Simulation summary

## aqueous half-reaction [Cu(C5H7O2)(H2O)4]⁺ + e⁻ ⇌ [Cu(C5H7O2)(H2O)] + 3 H2O, ligand, in any protonation state: acetylacetonate
r2SCAN-D4/SMD//B3LYP-D4 with 12 explicit outer waters results
remark: the method's mean absolute error on like measurements is 0.30 V
standard reduction potential vs. SHE: -0.26 V

## insertion reaction HfCl4 + SiF2 → Hf(SiClF2)Cl3 in the gas phase
CCSD(T)//ωB97X-D3(BJ) results
remark: the same calculation in ωB97M-V missed its lab check on activation energies; DFT didn't confirm the whole path; its basis overbinds saddles with such heavy atoms, so the barrier is probably too low
relative enthalpy ΔH of the singlet TS in step 1 of 2 at 298 K (separated reactants as zero): -27.2 kJ/mol

## isolated Co adatom on one Ti layer pseudomorphic with Ta(110)
PBEsol results
remark: not checked against measurements; functionals disagree on its spin; the added element's arrangement is assumed
E_d (hopping, easiest direction): 0.274 eV
adatom–substrate atom exchange barrier: 0.806 eV

## gas-phase dissociative ionization e⁻ + ZnCl(OMe) → ZnCl + OCH3⁺ (rearranged) + 2 e⁻
ωB97M-V//ωB97X-D3(BJ) results
remark: not checked against measurements
thermodynamic threshold energy at 0 K: 10.60 eV

## amorphous Al2O3 with 7.2 OH per 100 Å² of surface, pyridine adsorbed, 10 Pa gas pressure, 1.11 nm² cell
transition-state theory on rev-vdW-DF2//r2SCAN+rVV10 results
remark: not checked against measurements; includes a surface proton's move; one patch of a glass that a learned potential made; the slab has a lower form
log10 of the equilibrium fractional coverage by the intact molecule at 250 °C, ignoring reactions: -1.2

## SiI3CH2CHCH2* on Ni/Si-terminated NiSi(111)
optB88-vdW//rev-vdW-DF2 results
remark: the same calculation in rev-vdW-DF2 missed its lab check on binding energies
Gibbs adsorption energy within the harmonic approximation at 200 °C and 10 Pa: -0.39 eV
Gibbs adsorption energy within the harmonic approximation at 300 °C and 10 Pa: -0.06 eV
Gibbs adsorption energy within the harmonic approximation at 400 °C and 10 Pa: 0.27 eV

## low-density a-InGaZnO4 model with ρ = 5.24 g·cm⁻³, O atom (of a hydroxyl; neighbours Ga at 1.94 Å (which has 4 O), Zn at 2.11 Å (4 O), In at 2.24 Å (6 O); H at 0.974 Å; 0.97 Å from the defect) at interstitial H (charge +1; as a hydroxyl; nearest metals Ga at 2.3 Å, Zn at 2.6 Å, In at 2.6 Å, Zn at 3.1 Å and Zn at 3.4 Å)
HSE06 on r2SCAN geometries results
remark: such values missed their lab check; a learned potential made the glass; the sign means little, as η is near 1
nuclear quadrupole coupling constant C_Q of ¹⁷O: -5.49 MHz
quadrupolar asymmetry parameter η_Q: 0.93

## TiC (titanium carbide) in Fm-3m, cubic, ruthenium incorporated on the titanium sublattice, chemical-potential range limited by precipitation of the pure elements or by vacancies forming spontaneously, without other compounds as competing phases
r2SCAN results
remark: not checked against measurements
E_sol(Ru), Ti-rich, μ_Ru = E_bulk(Ru): 2.08 eV
E_sol(Ru), C-rich, μ_Ru = E_bulk(Ru): 1.28 eV

## amorphous In-Ga-Zn-O (In:Ga:Zn = 1:2:1), O atom (neighbours Zn at 1.90 Å (which has 5 O), Zn at 1.96 Å (4 O), In at 2.11 Å (6 O), In at 2.33 Å (5 O); 2.55 Å from the defect) at an O vacancy holding two H (charge 0; as two H on metals; the missing O was bonded to 1 In, 2 Ga and 1 Zn; nearest metals Zn at 1.9 Å, Ga at 2.0 Å, In at 2.2 Å, Ga at 3.0 Å and Ga at 3.2 Å)
r2SCAN results
remark: not checked against measurements; a learned potential made the glass; includes a lasting rearrangement of the glass; with the core hole its sign may differ
O 1s binding energy shift in the initial-state approximation, relative to the O mean in the pristine film: -0.56 eV
initial-state chemical shift of the O 1s XPS binding energy from the same atom's defect-free value: -0.59 eV

## process e⁻ + GeO(OH)2 → GeO(OH)⁻ + OH (DEA, gas phase)
CCSD(T)//ωB97X-D3(BJ) results
remark: not checked against measurements
thermodynamic threshold energy at 0 K: 0.98 eV

## Si (silicon), substitutional gold dopant complexed with interstitial hydrogen, charge -1, spin 1/2, about C1 symmetry, nucleus: Si with 3 Si at 2.32 to 2.34 Å, 1 H at 2.40 Å and 1 Au at 2.41 Å, 4.08 Å from the atom with the most spin
DD-PBE0 on HSE06 geometries results
remark: rough, as it's sensitive to the k-mesh; the isotropic part lacks core polarization
isotropic HFCC of ²⁹Si: 19.2 MHz
²⁹Si anisotropic hyperfine parameter b (with A∥ = a + 2b): 1.16 MHz

## ZnO (zinc oxide), iron incorporated on the zinc sublattice, charge state +1, 5 unpaired electrons, free-carrier scattering neglected, defect concentration 1 × 10²⁰ cm⁻³, directionally averaged
HSE06 (partly with r2SCAN force constants) + T-matrix and Boltzmann transport results
remark: the same calculation in r2SCAN missed its lab check on dopants that give free carriers; the defect's scattering is probably a little low; leaves out scattering by the defect's spin or reorientation
lattice thermal conductivity (LTC) at T = 200 K: 83.9 W m-1 K-1
lattice thermal conductivity (LTC) at T = 400 K: 35.0 W m-1 K-1
lattice thermal conductivity (LTC) at T = 600 K: 21.1 W m-1 K-1

## gas-phase dissociative ionization e⁻ + tBuCHO → tBu⁺ + HCO + 2 e⁻, parent molecule: 2,2-dimethylpropanal
B2GP-PLYP-D3(BJ)//ωB97X-D3(BJ) results
remark: this method's mean absolute error is over its lab check's limit
thermodynamic threshold energy at 0 K: 10.02 eV

## adsorbate-free Cu(111) surface, ordered monolayer of the sulfonic acid C10H5F17O3S (R-SO3H → RSO3* + ½ H2, R = 1H,1H,2H,2H-perfluorodecyl), 3.04 molecules/nm², 1 per cell
BEEF-vdW on rev-vdW-DF2 geometries results
remark: this kind of calculation missed its lab check; such changes were mostly too negative
overlayer-induced change in work function ΔW: 0.16 eV

## SiMe3(NMe2) adsorbed on amorphous SiO2 with 4.1 F per nm², coverage 0.69 per nm², intact
r2SCAN+rVV10 results
remark: one small patch, and a learned potential made the glass; the surface is metastable, as it has a lower form
net Bader charge of the adsorbate: 0.04 e
change in vacuum level on adsorption: -0.14 eV

## an isolated pair of neutral Na and Br atoms, lowest electronic state found, head-on collision, by centre-of-mass energy
scalar-relativistic r2SCAN results
remark: not checked against measurements
internuclear separation at closest approach for E = 1000 eV: 0.460 Å
internuclear separation at closest approach for E = 3000 eV: 0.3025 Å

## surface reaction Rh(CH2CHCH2)(CO)_ads → Rh(CO)_ads + CH2CHCH2_ads at the Al/Rh-terminated (110) surface of RhAl
harmonic transition-state theory on r2SCAN+rVV10//rev-vdW-DF2 results
remark: the same calculation in rev-vdW-DF2 missed its lab check on barriers; close to its periodic image, so may depend on the cell's size
log10(k_f/s⁻¹) at 200 °C: 2.4
log10(k_f/s⁻¹) at 300 °C: 4.2
log10(k_f/s⁻¹) at 400 °C: 5.4
log10 of the backward rate constant in site⁻¹ s⁻¹ at 300 °C and unit coverages: 8.2

## a-MoO3 with 4.1 OH/nm² (Mo native oxide model), reaction O-H* + HfCpCl3 → O-Hf(C5H5)Cl2* + HCl (HfCpCl3 = trichloro(cyclopentadienyl)hafnium), simulation cell cross-section 1.46 nm²
rev-vdW-DF2//r2SCAN+rVV10 results
remark: r2SCAN+rVV10 missed its lab check on barriers; one patch of a glass that a learned potential made
activation energy E_a referenced to the adsorbed state: 0.55 eV
transition-state energy relative to the separated reactants: -0.40 eV

## Cu-doped Ir(100) (one substitutional Cu in the topmost layer)
r2SCAN+rVV10 on rescaled rev-vdW-DF2 geometries results
remark: the same calculation in rev-vdW-DF2 missed its lab check on pure metals; the real surface reconstructs, unlike this one
substitution energy of Cu for Ir relative to bulk Cu and bulk Ir: -0.18 eV
energy of the impurity at this site relative to the same kind of site 3.8 Å deep (negative means more stable here): -0.63 eV

## gaseous MoCl4(NCMe)⁻, quartet, anion of: (acetonitrile)tetrachloromolybdenum
ωB97X-D3(BJ) results
zero-point energy: 1.412 eV

## monoclinic zirconia, interstitial zirconium, charge -1, spin 1/2, about C1 symmetry, nucleus: Zr with 7 O at 2.04 to 2.29 Å, 3.37 Å from the atom with the most spin
HSE06 results
atomic spin population (Voronoi partitioning): 0.010 electrons
net s-electron spin within the atom's projector augmented-wave sphere: 0.003 electrons
d-projected spin magnetization within the atom's PAW sphere: 0.008 electrons

## antipolar Pbca phase of Hf0.5Zr0.5O2 with 3.12% Ge substitution on the cation sublattice, cell and ions relaxed to zero stress, single Zr16Hf15GeO64 SQS cell
r2SCAN+rVV10 results
crystal volume per cation-sublattice site: 33.09 Å3

## gaseous CaO, name: calcium monoxide
r2SCAN-D4//ωB97X-D3(BJ) results
remark: not checked against measurements
VIE: 6.91 eV
adiabatic IE: 6.73 eV
vertical first electron affinity: 0.78 eV
AEA: 0.85 eV
vertical detachment energy of the anion: 0.88 eV

## the reaction NH* + O* → OH* + N* on Mo(321)
harmonic transition-state theory on optB88-vdW//rev-vdW-DF2 results
remark: the same calculation in rev-vdW-DF2 missed its lab check on barriers
log10 of the forward rate coefficient in s⁻¹ per surface site at 200 °C, for unit coverages of the reactants: 4.4
log10 of the forward rate coefficient in s⁻¹ per surface site at 300 °C, for unit coverages of the reactants: 5.8
log10 of the forward rate coefficient in s⁻¹ per surface site at 400 °C, for unit coverages of the reactants: 6.9
log10 of the backward rate constant in site⁻¹ s⁻¹ at 300 °C and unit coverages: 10.0

## InN (indium nitride), vacant In lattice site, defect charge -3, conc. 1E20 cm-3, w/o free-carrier scattering, directional avg.
HSE06 (partly with r2SCAN force constants) + T-matrix and Boltzmann transport results
remark: the same calculation in r2SCAN missed its lab check on dopants that give free carriers; the defect's scattering is probably a little low; a lower structure may have been missed; this charge state may not be the stable one
κ_ph at room temperature for a 20 nm phonon-boundary scattering length: 7.83 W m-1 K-1
κ_ph at room temperature for a 100 nm phonon-boundary scattering length: 13.6 W m-1 K-1
κ_ph at room temperature for a 1000 nm phonon-boundary scattering length: 21.8 W m-1 K-1

## pair of neutral P and Ni atoms in vacuum, energy: CM frame, scattering: classical, potential: repulsive part, state: lowest found
scalar-relativistic MP2 results
remark: not checked against measurements; less sure, as one determinant describes the pair poorly; far from CCSD(T), as second order isn't enough
diffusion cross section at 100 eV: 2.80 Å²
diffusion cross section at 300 eV: 1.75 Å²
diffusion cross section at 1000 eV: 0.895 Å²
diffusion cross section at 3000 eV: 0.418 Å²

## pair of neutral S and Tc atoms in vacuum, lowest potential curve found, separated-atom asymptote set to zero
scalar-relativistic MP2 results
remark: not checked against measurements
interatomic potential at 0.3 Å: 4940.5 eV
interatomic potential at 0.35 Å: 3445.0 eV
interatomic potential at 0.4 Å: 2436.3 eV
interatomic potential at 0.45 Å: 1733.8 eV
interatomic potential at 0.5 Å: 1267.5 eV
interatomic potential at 0.6 Å: 729.3 eV

## dissociative electron attachment to gas-phase BiF2 yielding BiF⁻ + F
PBE0-D3(BJ)//ωB97X-D3(BJ) results
remark: not checked against measurements
thermodynamic threshold energy at 0 K: 2.31 eV

## 4H-silicon carbide in P6_3mc, hexagonal, carbon vacancy, at a cubic (k) C lattice site, total spin moment 1 μB in the -1 charge state and 0 μB in the -2 charge state
DD-r2SCAN results
remark: one charge is never the lowest (negative U); this level is far from its measurements; such values missed their lab check
vertical absorption energy for exciting an electron from the defect at charge -2 to the conduction band: 1.23 eV
vertical emission energy for radiative hole capture at charge state -2: 2.27 eV

## polar orthorhombic (Pca21) HfO2 with Lu on 12.5% of the cation sites and compensating vacancies on 3.12% of the O sites, stress-free, one quasi-random Hf28Lu4O62 cell, single domain, axis 1 the long one and 3 along the polarization as counted from fluorite
r2SCAN+rVV10 results
remark: not checked against measurements
elastic stiffness constant C11: 358 GPa
elastic stiffness constant C22: 394 GPa
elastic stiffness constant C33: 398 GPa
elastic stiffness constant C23: 135 GPa
elastic stiffness constant C13: 118 GPa
elastic stiffness constant C12: 152 GPa

## amorphous In-Ga-Zn-O (In:Ga:Zn = 2:1:1), O atom (bonded to 4 In at 2.13 to 2.29 Å), pristine, quenched model 3
HSE06 on r2SCAN geometries results
remark: such values missed their lab check; a learned potential made the glass
nuclear quadrupole coupling constant C_Q of ¹⁷O: -2.13 MHz

## gaseous ZrCl4(py), name: tetrachloro(pyridine)zirconium
binary-encounter-Bethe (BEB) theory on Hartree-Fock orbitals with an ωB97M-V threshold results
remark: not checked against measurements; Hartree-Fock's electronic state may differ from DFT's
total electron impact ionisation cross-section at 12 eV: 0.259 Å²
total electron impact ionisation cross-section at 15 eV: 2.97 Å²
total electron impact ionisation cross-section at 20 eV: 9.06 Å²
total electron impact ionisation cross-section at 30 eV: 17.6 Å²
total electron impact ionisation cross-section at 50 eV: 24.9 Å²
total electron impact ionisation cross-section at 70 eV: 26.6 Å²